Computed values

[r²SCAN] Eu2Cu2In intermetallic (Immm): B0 = 50 GPa